Ir₃Nb₂Mg₂ in R3̄m, No. 166 by DFT (r2SCAN) → Drude plasma energy ħΩ_p 3.49 eV, rms electron group velocity at E_F 5.06 ×10⁵ m/s, ρ_0λ product 21.0 ×10⁻¹⁶ Ω m², plasma frequency along the direction where it is lowest 3.13 eV, ω_p,max 3.66 eV, resistivity scaling figure of merit ρλ for the best axis 19.7 ×10⁻¹⁶ Ω m²